Calculated properties

Tl2CoCl4 (space group P21/m) by r2SCAN+U+rVV10 -> valence-band separation Ev1 − Ev2 within the VBM spin channel 0.06 eV
Li3PdIn2O6 (space group C2/m) by r2SCAN -> valence-band separation Ev1 − Ev2 within the VBM spin channel 1.25 eV
PdAlF6 (space group P-1) by r2SCAN -> valence-band separation Ev1 − Ev2 within the VBM spin channel 0.71 eV
Fr2LiEuCl6 (space group Fm-3m) by r2SCAN+rVV10 -> valence-band separation Ev1 − Ev2 within the VBM spin channel 0.00 eV, energy separation between the spin-up and spin-down valence-band maxima 0.20 eV
AgMgGe2O6 (space group C2/c) by r2SCAN -> valence-band separation Ev1 − Ev2 within the VBM spin channel 0.00 eV
BiCu2O2(PO4) (space group Pnma) by r2SCAN -> valence-band separation Ev1 − Ev2 within the VBM spin channel 0.00 eV
NaTl3Np2S6 (space group C2/m) by r2SCAN+rVV10 -> valence-band separation Ev1 − Ev2 within the VBM spin channel 0.24 eV
Rb2CuICl3 (space group Aea2) by r2SCAN+rVV10 -> valence-band separation Ev1 − Ev2 within the VBM spin channel 0.08 eV
Na3IrO4 (space group Cmmm) by r2SCAN -> valence-band separation Ev1 − Ev2 within the VBM spin channel 0.10 eV
K4Mn2O7 (space group C2/m) by r2SCAN+U -> valence-band separation Ev1 − Ev2 within the VBM spin channel 0.02 eV
BiCr(PO4)2 (space group P-3m1) by r2SCAN+U -> valence-band separation Ev1 − Ev2 within the VBM spin channel 0.11 eV
UI3Br (space group Cmcm) by r2SCAN+rVV10 -> valence-band separation Ev1 − Ev2 within the VBM spin channel 0.00 eV